First-principles data

With r²SCAN, we obtain for H-decorated O vacancy near the interface of amorphous La2O3 on amorphous SiO2 (depth in a-La2O3 = 2.4 Å, relative to interface 1) (remark: one site in one model; the passivant doesn't stay bonded at the defect; an unsure charge correction; its depth differs with its charge; the same calculation in HSE06 missed its lab check) a (+3/+1) charge transition level above the VBM of amorphous La2O3 of 2.08 eV.

Calculations on oxygen vacancy near the a-La2O3/a-HfO2 interface (interface 2, depth 4.1 Å into a-HfO2, 3 hafnium neighbors) with r²SCAN (remark: one site in one model; the same calculation in HSE06 missed its lab check) yield a (+1/0) charge transition level above the VBM of amorphous La2O3 of 2.49 eV.